Calculated properties

Within DFT-HSE06, Ca3Er2UN6 (C2/m, monoclinic) (remark: 4f levels left out) is found to have a theoretical band gap of 2.76 eV.

MnGa2Se3S (P1) was studied in DFT-r2SCAN, where its theoretical band gap equals 2.16 eV.

Zr4SnS8 (R-3m) was studied in DFT-r2SCAN, where its theoretical band gap equals 0.00 eV.

Within DFT-HSE06, KRaBiTeO6 (P4/nmm) is found to have a theoretical band gap of 2.53 eV.

YbPuO4 (R-3m) was studied in DFT-r2SCAN, where its theoretical band gap equals 0.43 eV.

Cu2TeCl2 (P-1, triclinic) was studied in DFT-HSE06, where its theoretical band gap equals 0.43 eV.

Within DFT-r2SCAN, Pt2As2O7 (Fd-3m, cubic) is found to have a theoretical band gap of 1.17 eV.

TiVFe4 (F-43m, cubic) was studied in DFT-r2SCAN, where its theoretical band gap equals 0.00 eV.